First-principles data

With a collision-limit estimate on r2SCAN-D4//PBE0-D3(BJ), we obtain for the gas-phase reaction [La(OSiMe3)3]2 → 2 La(OSiMe3)3 (remark: not checked against measurements) a log10 of an upper bound on the high-pressure rate constant in s⁻¹ (200 °C) of -4.5, a log10 of an upper bound on the high-pressure rate constant in s⁻¹ (300 °C) of 0.0 and a log10 of an upper bound on the high-pressure rate constant in s⁻¹ (400 °C) of 3.2.
With a collision-limit estimate on CCSD(T)//PBE0-D3(BJ), we obtain for the gas-phase reaction Si(SiH3)Cl3 → SiCl3 + SiH3 (remark: not checked against measurements) a log10 of an upper bound on the high-pressure rate constant in s⁻¹ (200 °C) of -17.2, a log10 of an upper bound on the high-pressure rate constant in s⁻¹ (300 °C) of -11.0 and a log10 of an upper bound on the high-pressure rate constant in s⁻¹ (400 °C) of -6.6.
Calculations on the gas-phase reaction Ru(PhEt)(tBu-dad) → Ru(tBu-dad) + PhEt (PhEt: ethylbenzene, tBu-dad: 1,4-di-tert-butyl-1,4-diazabutadiene) with a collision-limit estimate on ωB97M-V//PBE0-D3(BJ) (remark: not checked against measurements; a ground state's spin is unsure) yield a log10 of an upper bound on the high-pressure rate constant in s⁻¹ (200 °C) of -8.5, a log10 of an upper bound on the high-pressure rate constant in s⁻¹ (300 °C) of -3.2 and a log10 of an upper bound on the high-pressure rate constant in s⁻¹ (400 °C) of 0.4.
With a collision-limit estimate on ωB97M(2)//PBE0-D3(BJ), we obtain for the gas-phase reaction GaCl(NMe2)2 → Ga(NMe2)2 + Cl (remark: not checked against measurements) a log10 of an upper bound on the high-pressure rate constant in s⁻¹ (200 °C) of -32.0, a log10 of an upper bound on the high-pressure rate constant in s⁻¹ (300 °C) of -23.5 and a log10 of an upper bound on the high-pressure rate constant in s⁻¹ (400 °C) of -17.4.
Calculations on the gas-phase reaction [SiCl2]2 → 2 SiCl2 with a collision-limit estimate on PBE0-D3(BJ) (remark: not checked against measurements) yield a log10 of an upper bound on the high-pressure rate constant in s⁻¹ (200 °C) of 6.1, a log10 of an upper bound on the high-pressure rate constant in s⁻¹ (300 °C) of 8.2 and a log10 of an upper bound on the high-pressure rate constant in s⁻¹ (400 °C) of 9.6.
With a collision-limit estimate on PBE0-D3(BJ), we obtain for the gas-phase reaction Si(OMe)3(O2CH) → Si(OMe)3 + O2CH (remark: not checked against measurements) a log10 of an upper bound on the high-pressure rate constant in s⁻¹ (200 °C) of -35.9, a log10 of an upper bound on the high-pressure rate constant in s⁻¹ (300 °C) of -26.2 and a log10 of an upper bound on the high-pressure rate constant in s⁻¹ (400 °C) of -19.5.
With a collision-limit estimate on PBE0-D3(BJ), we obtain for the gas-phase reaction Ti(NMe2)3(NC4H8) → Ti(NMe2)3 + NC4H8 (NC4H8: pyrrolidino) (remark: not checked against measurements) a log10 of an upper bound on the high-pressure rate constant in s⁻¹ (200 °C) of -15.0, a log10 of an upper bound on the high-pressure rate constant in s⁻¹ (300 °C) of -8.9 and a log10 of an upper bound on the high-pressure rate constant in s⁻¹ (400 °C) of -4.7.
With a collision-limit estimate on ωB97M(2)//PBE0-D3(BJ), we obtain for the gas-phase reaction Co(MeCp)(cod) → Co(cod) + MeCp (cod: 1,5-cyclooctadiene) (remark: not checked against measurements; far from the other functionals) a log10 of an upper bound on the high-pressure rate constant in s⁻¹ (200 °C) of -36.3, a log10 of an upper bound on the high-pressure rate constant in s⁻¹ (300 °C) of -26.2 and a log10 of an upper bound on the high-pressure rate constant in s⁻¹ (400 °C) of -19.1.
With a collision-limit estimate on ωB97M(2)//PBE0-D3(BJ), we obtain for the gas-phase reaction In(iPr-amd)3 → In(iPr-amd)2 + iPr-amd (iPr-amd: N,N'-diisopropylacetamidinato) (remark: not checked against measurements) a log10 of an upper bound on the high-pressure rate constant in s⁻¹ (200 °C) of -16.9, a log10 of an upper bound on the high-pressure rate constant in s⁻¹ (300 °C) of -10.1 and a log10 of an upper bound on the high-pressure rate constant in s⁻¹ (400 °C) of -5.3.
Calculations on the gas-phase reaction [BaI2]2 → 2 BaI2 with a collision-limit estimate on PBE0-D3(BJ) (remark: not checked against measurements) yield a log10 of an upper bound on the high-pressure rate constant in s⁻¹ (200 °C) of -3.7, a log10 of an upper bound on the high-pressure rate constant in s⁻¹ (300 °C) of 0.4 and a log10 of an upper bound on the high-pressure rate constant in s⁻¹ (400 °C) of 3.4.
With a collision-limit estimate on PBE0-D3(BJ), we obtain for the gas-phase reaction InCl(NH2)2 → In(NH2)2 + Cl (remark: not checked against measurements) a log10 of an upper bound on the high-pressure rate constant in s⁻¹ (200 °C) of -26.2, a log10 of an upper bound on the high-pressure rate constant in s⁻¹ (300 °C) of -18.7 and a log10 of an upper bound on the high-pressure rate constant in s⁻¹ (400 °C) of -13.5.
Calculations on the gas-phase reaction AlF → Al + F with a collision-limit estimate on CCSD(T)//PBE0-D3(BJ) (remark: not checked against measurements) yield a log10 of an upper bound on the high-pressure rate constant in s⁻¹ (200 °C) of -58.2, a log10 of an upper bound on the high-pressure rate constant in s⁻¹ (300 °C) of -45.3 and a log10 of an upper bound on the high-pressure rate constant in s⁻¹ (400 °C) of -36.2.
Calculations on the gas-phase reaction InCl2(NEtMe) → InCl(NEtMe) + Cl with a collision-limit estimate on PBE0-D3(BJ) (remark: not checked against measurements) yield a log10 of an upper bound on the high-pressure rate constant in s⁻¹ (200 °C) of -21.3, a log10 of an upper bound on the high-pressure rate constant in s⁻¹ (300 °C) of -14.4 and a log10 of an upper bound on the high-pressure rate constant in s⁻¹ (400 °C) of -9.6.
Calculations on the gas-phase reaction SnCl3(NC4H8) → SnCl3 + NC4H8 (NC4H8: pyrrolidino) with a collision-limit estimate on ωB97M-V//PBE0-D3(BJ) (remark: not checked against measurements) yield a log10 of an upper bound on the high-pressure rate constant in s⁻¹ (200 °C) of -6.8, a log10 of an upper bound on the high-pressure rate constant in s⁻¹ (300 °C) of -2.1 and a log10 of an upper bound on the high-pressure rate constant in s⁻¹ (400 °C) of 1.1.
Calculations on the gas-phase reaction Mo(CO)5(NCMe) → Mo(CO)4(NCMe) + CO (NCMe: acetonitrile) with a collision-limit estimate on r2SCAN-D4//PBE0-D3(BJ) (remark: not checked against measurements) yield a log10 of an upper bound on the high-pressure rate constant in s⁻¹ (200 °C) of 1.0, a log10 of an upper bound on the high-pressure rate constant in s⁻¹ (300 °C) of 4.2 and a log10 of an upper bound on the high-pressure rate constant in s⁻¹ (400 °C) of 6.3.
With a collision-limit estimate on r2SCAN-D4//PBE0-D3(BJ), we obtain for the gas-phase reaction Mo(CO)3 → Mo(CO)2 + CO (remark: not checked against measurements) a log10 of an upper bound on the high-pressure rate constant in s⁻¹ (200 °C) of -11.3, a log10 of an upper bound on the high-pressure rate constant in s⁻¹ (300 °C) of -6.1 and a log10 of an upper bound on the high-pressure rate constant in s⁻¹ (400 °C) of -2.4.
Calculations on the gas-phase reaction Ti(nBu)Cl3 → TiCl3 + nBu with a collision-limit estimate on ωB97M-V//PBE0-D3(BJ) (remark: not checked against measurements; unsure, as CCSD(T) disagrees) yield a log10 of an upper bound on the high-pressure rate constant in s⁻¹ (200 °C) of -2.0, a log10 of an upper bound on the high-pressure rate constant in s⁻¹ (300 °C) of 1.8 and a log10 of an upper bound on the high-pressure rate constant in s⁻¹ (400 °C) of 4.4.
Calculations on the gas-phase reaction [Mg(NMe2)2]2 → 2 Mg(NMe2)2 with a collision-limit estimate on ωB97M-V//PBE0-D3(BJ) (remark: not checked against measurements) yield a log10 of an upper bound on the high-pressure rate constant in s⁻¹ (200 °C) of -8.5, a log10 of an upper bound on the high-pressure rate constant in s⁻¹ (300 °C) of -3.7 and a log10 of an upper bound on the high-pressure rate constant in s⁻¹ (400 °C) of -0.3.
With a collision-limit estimate on PBE0-D3(BJ), we obtain for the gas-phase reaction MgCp(NEt2) → MgCp + NEt2 (remark: not checked against measurements) a log10 of an upper bound on the high-pressure rate constant in s⁻¹ (200 °C) of -12.1, a log10 of an upper bound on the high-pressure rate constant in s⁻¹ (300 °C) of -6.7 and a log10 of an upper bound on the high-pressure rate constant in s⁻¹ (400 °C) of -3.0.
With a collision-limit estimate on ωB97M(2)//PBE0-D3(BJ), we obtain for the gas-phase reaction WOF4(NMe3) → WOF4 + NMe3 (remark: not checked against measurements) a log10 of an upper bound on the high-pressure rate constant in s⁻¹ (200 °C) of 5.0, a log10 of an upper bound on the high-pressure rate constant in s⁻¹ (300 °C) of 7.3 and a log10 of an upper bound on the high-pressure rate constant in s⁻¹ (400 °C) of 8.8.
Calculations on the gas-phase reaction SiH2F2 → SiH2F + F with a collision-limit estimate on ωB97M(2)//PBE0-D3(BJ) (remark: not checked against measurements) yield a log10 of an upper bound on the high-pressure rate constant in s⁻¹ (200 °C) of -55.3, a log10 of an upper bound on the high-pressure rate constant in s⁻¹ (300 °C) of -42.5 and a log10 of an upper bound on the high-pressure rate constant in s⁻¹ (400 °C) of -33.6.
With a collision-limit estimate on r2SCAN-D4//PBE0-D3(BJ), we obtain for the gas-phase reaction La(hmds)3 → La(hmds)2 + hmds (hmds: bis(trimethylsilyl)amido) (remark: not checked against measurements) a log10 of an upper bound on the high-pressure rate constant in s⁻¹ (200 °C) of -28.7, a log10 of an upper bound on the high-pressure rate constant in s⁻¹ (300 °C) of -19.7 and a log10 of an upper bound on the high-pressure rate constant in s⁻¹ (400 °C) of -13.4.
Calculations on the gas-phase reaction AsMe2(OH) → AsMe2 + OH with a collision-limit estimate on PBE0-D3(BJ) (remark: not checked against measurements) yield a log10 of an upper bound on the high-pressure rate constant in s⁻¹ (200 °C) of -19.8, a log10 of an upper bound on the high-pressure rate constant in s⁻¹ (300 °C) of -13.3 and a log10 of an upper bound on the high-pressure rate constant in s⁻¹ (400 °C) of -8.7.
With a collision-limit estimate on ωB97M-V//PBE0-D3(BJ), we obtain for the gas-phase reaction RhCp(CO)(N2) → RhCp(CO) + N2 (remark: not checked against measurements; a ground state's spin is unsure) a log10 of an upper bound on the high-pressure rate constant in s⁻¹ (200 °C) of 7.4, a log10 of an upper bound on the high-pressure rate constant in s⁻¹ (300 °C) of 9.2 and a log10 of an upper bound on the high-pressure rate constant in s⁻¹ (400 °C) of 10.4.
Calculations on the gas-phase reaction BiH2(SiMe3) → BiH2 + SiMe3 with a collision-limit estimate on r2SCAN-D4//PBE0-D3(BJ) (remark: not checked against measurements) yield a log10 of an upper bound on the high-pressure rate constant in s⁻¹ (200 °C) of -5.5, a log10 of an upper bound on the high-pressure rate constant in s⁻¹ (300 °C) of -1.5 and a log10 of an upper bound on the high-pressure rate constant in s⁻¹ (400 °C) of 1.4.
With a collision-limit estimate on ωB97M(2)//PBE0-D3(BJ), we obtain for the gas-phase reaction SnEtCl3 → SnCl3 + Et (remark: not checked against measurements) a log10 of an upper bound on the high-pressure rate constant in s⁻¹ (200 °C) of -11.4, a log10 of an upper bound on the high-pressure rate constant in s⁻¹ (300 °C) of -6.0 and a log10 of an upper bound on the high-pressure rate constant in s⁻¹ (400 °C) of -2.2.
With a collision-limit estimate on r2SCAN-D4//PBE0-D3(BJ), we obtain for the gas-phase reaction BMe2(hmds) → BMe2 + hmds (hmds: bis(trimethylsilyl)amido) (remark: not checked against measurements) a log10 of an upper bound on the high-pressure rate constant in s⁻¹ (200 °C) of -32.5, a log10 of an upper bound on the high-pressure rate constant in s⁻¹ (300 °C) of -23.1 and a log10 of an upper bound on the high-pressure rate constant in s⁻¹ (400 °C) of -16.5.
Calculations on the gas-phase reaction TeCl(SMe) → TeCl + SMe with a collision-limit estimate on ωB97M(2)//PBE0-D3(BJ) (remark: not checked against measurements; spin-orbit coupling is treated only roughly) yield a log10 of an upper bound on the high-pressure rate constant in s⁻¹ (200 °C) of -6.8, a log10 of an upper bound on the high-pressure rate constant in s⁻¹ (300 °C) of -2.6 and a log10 of an upper bound on the high-pressure rate constant in s⁻¹ (400 °C) of 0.3.
Calculations on the gas-phase reaction GeH3Br → GeH3 + Br with a collision-limit estimate on CCSD(T)//PBE0-D3(BJ) (remark: not checked against measurements) yield a log10 of an upper bound on the high-pressure rate constant in s⁻¹ (200 °C) of -21.0, a log10 of an upper bound on the high-pressure rate constant in s⁻¹ (300 °C) of -14.5 and a log10 of an upper bound on the high-pressure rate constant in s⁻¹ (400 °C) of -9.9.
Calculations on the gas-phase reaction BH2(OMe) → BH(OMe) + H with a collision-limit estimate on ωB97M(2)//PBE0-D3(BJ) (remark: not checked against measurements) yield a log10 of an upper bound on the high-pressure rate constant in s⁻¹ (200 °C) of -31.4, a log10 of an upper bound on the high-pressure rate constant in s⁻¹ (300 °C) of -22.9 and a log10 of an upper bound on the high-pressure rate constant in s⁻¹ (400 °C) of -17.0.
Calculations on the gas-phase reaction ZrCl3(SMe) → ZrCl3 + SMe with a collision-limit estimate on PBE0-D3(BJ) (remark: not checked against measurements) yield a log10 of an upper bound on the high-pressure rate constant in s⁻¹ (200 °C) of -19.5, a log10 of an upper bound on the high-pressure rate constant in s⁻¹ (300 °C) of -13.0 and a log10 of an upper bound on the high-pressure rate constant in s⁻¹ (400 °C) of -8.3.
With a collision-limit estimate on ωB97M(2)//PBE0-D3(BJ), we obtain for the gas-phase reaction [GaMe2(OH)]2 → 2 GaMe2(OH) (remark: not checked against measurements) a log10 of an upper bound on the high-pressure rate constant in s⁻¹ (200 °C) of 0.9, a log10 of an upper bound on the high-pressure rate constant in s⁻¹ (300 °C) of 4.2 and a log10 of an upper bound on the high-pressure rate constant in s⁻¹ (400 °C) of 6.6.